DFT results

Compound & Symmetry & System & Functional & Remark & Result \\
\hline
amorphous oxide with a metal composition of In:Ga:Zn = 1:2:1 & - & O atom (neighbours Ga at 1.85 Å (which has 4 O), Ga at 1.95 Å (4 O), Ga at 1.97 Å (4 O); 2.09 Å from the defect) at an O vacancy (charge +2; the missing O was bonded to 2 Ga and 1 Zn; nearest metals Ga at 1.9 Å, Zn at 2.3 Å, Ga at 2.6 Å, Zn at 3.2 Å and Zn at 3.2 Å) & HSE06 ΔSCF on r²SCAN geometries & not checked against measurements; a learned potential made the glass; without the cell's charged background, about 0.2 eV higher per unit of positive charge & O 1s chemical shift in binding energy, referenced to the average of all O sites in the defect-free film 1.07 eV \\
monoclinic HfO2(010) between Pt(111) electrodes & - & O atom (bonded to 3 Hf at 1.98 to 2.17 Å; 3.7 Å from the defect's centre; 4.4 Å into the monoclinic HfO2(010) from the electrode's outer plane) at C on O's site (1.3 Å outside the electrode's outer plane) in a stack & PBEsol ΔSCF on r²SCAN geometries & atoms' shifts narrowly missed their lab check; one small model of the interface; atoms move off their sites; the shift's zero is unsure by a few tenths of an eV & O 1s CLS vs. the average BE 3–5.5 Å from the metal in defect-free m-HfO2(010) -0.04 eV; O 1s initial-state BE shift relative to the average for atoms between 3 and 5.5 Å from the metal in pristine monoclinic HfO2(010) -0.05 eV; final-state (screening) component of the O 1s binding-energy shift with respect to the mean peak position 3–5.5 Å from the metal in monoclinic HfO2(010) without the defect 0.01 eV \\
amorphous In-Ga-Zn oxide (In:Ga:Zn = 1:4:1) & - & O atom (of a hydroxyl; neighbours Zn at 1.92 Å (which has 3 O), Zn at 2.06 Å (4 O), Ga at 2.22 Å (6 O); H at 0.968 Å; 0.97 Å from the defect) at an O vacancy holding two H (charge +2; as one H on metal and a hydroxyl; the missing O was bonded to 1 In, 1 Ga and 2 Zn; nearest metals Zn at 1.9 Å, Zn at 2.0 Å, Ga at 2.2 Å, In at 2.4 Å and Ga at 3.5 Å) & r²SCAN ΔSCF & a learned potential made the glass; the structure isn't a minimum in HSE06; without the cell's charged background, about 0.2 eV higher per unit of positive charge & O 1s chemical shift in binding energy, referenced to the average of all O sites in the defect-free film 1.54 eV \\
amorphous HfO2 on amorphous In3GaZn2O8 & - & O atom (bonded to 2 Hf at 2.01 to 2.04 Å and 1 Zn at 2.08 Å; 4.9 Å from the defect's centre; 1.4 Å into the amorphous HfO2 from the interface) at an O vacancy (charge 0; 4.4 Å into the amorphous HfO2 from the interface) in a stack & HSE06 ΔSCF & atoms' shifts narrowly missed their lab check; one small model of the interface & O 1s BE shift (reference: mean peak position inside the amorphous HfO2, defect absent) -0.78 eV \\
amorphous Al2O3 with an amorphous HfO2 overlayer & - & O atom (bonded to 3 Hf at 2.04 to 2.26 Å; 4.1 Å from the defect's centre; 4.2 Å into the amorphous HfO2 from the interface) at an O vacancy (charge +2; 0.5 Å into the amorphous HfO2 from the interface) in a stack & r²SCAN ΔSCF on HSE06 geometries & atoms' shifts narrowly missed their lab check; one small model of the interface; includes a wider rearrangement of the stack; atoms move off their sites & ΔBE (O 1s, same atom, with defect minus without) 1.14 eV \\
amorphous gallium zinc oxide with an atomic Ga:Zn ratio of 2:1 & - & O atom (neighbours Ga at 1.82 Å (which has 4 O), Ga at 1.94 Å (4 O), Zn at 2.02 Å (5 O); 3.71 Å from the defect) at interstitial H (charge -1; as H on metal; nearest metals Zn at 1.6 Å, Ga at 1.8 Å, Ga at 2.9 Å, Zn at 3.1 Å and Zn at 3.2 Å) & LAK ΔSCF on r²SCAN geometries & not checked against measurements; a learned potential made the glass; usually not the lowest form at this charge; without the cell's charged background, about 0.2 eV higher per unit of positive charge & O 1s chemical shift in binding energy, referenced to the average of all O sites in the defect-free film -0.62 eV \\
alpha-aluminum(III) oxide & - & (Mg_Al–Hf_Al) defect complex, charge 0, atom: O with 2 Al at 1.81 to 1.91 Å, 1 Hf at 1.95 Å and 1 Mg at 2.14 Å, 2.0 Å from the defect & PBEsol ΔSCF on r²SCAN geometries & such values missed their lab check & binding-energy shift of the O 1s photoemission peak from its position in the defect-free material -0.05 eV \\
amorphous oxide with a metal composition of In:Ga:Zn = 1:1:2 & - & O atom (neighbours Ga at 1.94 Å (which has 4 O), In at 2.10 Å (5 O), In at 2.16 Å (6 O); 1.68 Å from the defect) at an O vacancy (charge +2; the missing O was bonded to 4 In; nearest metals In at 2.3 Å, In at 2.4 Å, In at 2.4 Å, Zn at 2.8 Å and In at 3.3 Å) & HSE06 ΔSCF on r²SCAN geometries & not checked against measurements; a learned potential made the glass; includes a lasting rearrangement of the glass; without the cell's charged background, about 0.2 eV higher per unit of positive charge & O 1s chemical shift in binding energy, referenced to the average of all O sites in the defect-free film -0.01 eV \\
SiO2-covered GaN(1-100) & - & O atom (bonded to 1 Si at 1.61 Å and 1 Ga at 1.78 Å with an angle of 140°; 2.9 Å from the defect's centre; 1.2 Å into the amorphous SiO2 from the interface) at an N vacancy (charge +1; 0.6 Å into the GaN from the interface) in a stack & HSE06 ΔSCF & atoms' shifts narrowly missed their lab check; one small model of the interface; atoms move off their sites & O 1s BE shift (reference: mean peak position inside the amorphous SiO2, defect absent) -0.69 eV \\
hydroxylated anatase TiO2(001), with 4.7 terminal OH per nm² & - & O atom (bonded to H and C, and to Ti of the surface) of intact adsorbed EtOH, coverage 0.78 per nm² & PBEsol ΔSCF on r²SCAN+rVV10 geometries & not checked against measurements; the real surface's full reconstruction is left out & ΔBE of O 1s vs. O bonded to H and C in gas-phase C2H5OH 0.34 eV \\
amorphous Al2O3 between Mo(110) electrodes with 6.2 more O per nm² & - & O atom (bonded to 3 Al at 1.74 to 1.93 Å; 2.8 Å from the defect's centre; 3.1 Å into the amorphous Al2O3 from the electrode's outer plane) at H on O's site (1.0 Å outside the electrode's outer plane) in a stack & PBEsol ΔSCF on r²SCAN geometries & atoms' shifts narrowly missed their lab check; one small model of the interface; the stack has a lower, rebuilt form; the shift's zero is unsure by a few tenths of an eV & ΔEB(O 1s) relative to the mean EB 3 to 5.5 Å from the metal in amorphous Al2O3 without the defect -0.53 eV; initial-state term of ΔEB(O 1s) relative to the mean EB at 3–5.5 Å from the metal in defect-free amorphous Al2O3 -0.20 eV; total minus initial-state O 1s binding-energy shift, both referenced to the average 3–5.5 Å from the metal in amorphous Al2O3 without the defect -0.33 eV \\
monoclinic hafnium(IV) oxide & P2_1/c, no. 14 & (W_Hf–Ba_Hf) defect complex, charge 0, atom: O with 1 W at 1.84 Å, 1 Hf at 2.23 Å and 1 Ba at 2.59 Å, 1.8 Å from the defect & r²SCAN ΔSCF & such values missed their lab check & O 1s binding energy shift with respect to the corresponding site in the pristine bulk 0.45 eV; O 1s XPS chemical shift vs. the mean of all oxygen sites in the defect-free crystal 0.20 eV; initial-state contribution to the O 1s core-level shift relative to the same site in the perfect crystal 0.96 eV; screening contribution to the O 1s binding-energy shift with respect to the corresponding site in the pristine crystal -0.51 eV \\
beta-gallium sesquioxide & C2/m, no. 12 & (V_Ga–S_O) defect complex, charge -3, on the Ga site with 4 O at 1.84 to 1.87 Å, the Ga site with 4 O at 1.84 to 1.87 Å, the Ga site with 4 O at 1.84 to 1.87 Å and the O site with 3 Ga at 1.84 to 1.94 Å, atom: O with 3 Ga at 1.89 to 1.93 Å, 2.0 Å from the defect & PBEsol ΔSCF on r²SCAN geometries & such values missed their lab check & O 1s binding energy shift with respect to the corresponding site in the pristine bulk -1.93 eV; O 1s XPS chemical shift vs. the mean of all oxygen sites in the defect-free crystal -1.82 eV \\
amorphous gallium zinc oxide with an atomic Ga:Zn ratio of 1:2 & - & O atom (of a hydroxyl; neighbours Ga at 1.99 Å (which has 3 O), Zn at 2.01 Å (4 O), Zn at 2.08 Å (4 O); H at 1.033 Å; 1.03 Å from the defect) at interstitial H (charge -1; as a hydroxyl; nearest metals Ga at 2.4 Å, Zn at 2.5 Å, Zn at 2.5 Å, Zn at 2.7 Å and Zn at 2.7 Å) & HSE06 ΔSCF on r²SCAN geometries & a learned potential made the glass; metals trap two of the electrons, and in HSE06 such forms are almost never as stable as charge +1; includes a lasting rearrangement of the glass; without the cell's charged background, about 0.2 eV higher per unit of positive charge & O 1s chemical shift in binding energy, referenced to the average of all O sites in the defect-free film 0.98 eV \\
amorphous indium zinc oxide with an atomic In:Zn ratio of 2:1 & - & O atom (neighbours Zn at 1.88 Å (which has 4 O), Zn at 2.01 Å (5 O), In at 2.12 Å (6 O); 2.95 Å from the defect) at an O vacancy (charge +2; the missing O was bonded to 2 In and 1 Zn; nearest metals In at 2.1 Å, Zn at 2.4 Å, In at 3.0 Å, Zn at 3.0 Å and In at 3.2 Å) & r²SCAN ΔSCF & not checked against measurements; a learned potential made the glass; includes a lasting rearrangement of the glass; without the cell's charged background, about 0.2 eV higher per unit of positive charge & O 1s chemical shift in binding energy, referenced to the average of all O sites in the defect-free film -0.95 eV \\
TiN(111)/monoclinic HfO2(001)/TiN(111) capacitor & - & O atom (bonded to 2 Hf at 2.15 to 2.17 Å and 3 Ti at 2.15 to 2.42 Å; 3.1 Å from the defect's centre; 1.4 Å outside the electrode's outer plane) at interstitial N (1.4 Å outside the electrode's outer plane) in a stack & PBEsol ΔSCF on r²SCAN geometries & atoms' shifts narrowly missed their lab check; one small model of the interface & ΔBE (O 1s, same atom, with defect minus without) 0.10 eV; O 1s core-level shift in the initial-state approximation, with respect to the same atom in the absence of the defect 0.08 eV; O 1s ΔBE, final-state part (with defect minus without, same atom) 0.02 eV \\